At the r2SCAN+U level, BaZnVF₇ (space group P2₁/c) shows an average Bader volume of Ba of 23.4 Å^3, an average Bader volume of Zn of 8.6 Å^3, an average Bader volume of V of 7.7 Å^3 and an average Bader volume of F of 13.2 Å^3.
At the r2SCAN+rVV10 level, Be₂PtBr₈ (space group C2/m) shows an average Bader volume of Be of 2.1 Å^3, an average Bader volume of Pt of 16.4 Å^3 and an average Bader volume of Br of 33.9 Å^3.
At the DFT (r2SCAN) level, Zr₆PdP₂ (space group P-62m) shows an average Bader volume of Zr of 17.0 Å^3, an average Bader volume of Pd of 24.1 Å^3 and an average Bader volume of P of 23.9 Å^3.
At the DFT (r2SCAN) level, Ra₂NiCoS₄ (space group P4mm) shows an average Bader volume of Ra of 29.5 Å^3, an average Bader volume of Ni of 11.6 Å^3, an average Bader volume of Co of 11.7 Å^3 and an average Bader volume of S of 27.6 Å^3.
According to DFT (r2SCAN), LaIr₂Ge (space group I4₁/amd) has an average Bader volume of La of 20.2 Å^3, an average Bader volume of Ir of 22.4 Å^3 and an average Bader volume of Ge of 14.2 Å^3.
At the r2SCAN+rVV10 level, K₂TeAt₄ (space group I4/mmm) shows an average Bader volume of K of 23.5 Å^3, an average Bader volume of Te of 43.2 Å^3 and an average Bader volume of At of 56.6 Å^3.
According to DFT (r2SCAN), CaAgAu₂Al₂ (space group P-3m1) has an average Bader volume of Ca of 14.3 Å^3, an average Bader volume of Ag of 18.5 Å^3, an average Bader volume of Au of 32.8 Å^3 and an average Bader volume of Al of 9.9 Å^3.
At the DFT (r2SCAN) level, HgNi₂S₃ (space group P-3m1) shows an average Bader volume of Hg of 22.3 Å^3, an average Bader volume of Ni of 10.0 Å^3 and an average Bader volume of S of 19.8 Å^3.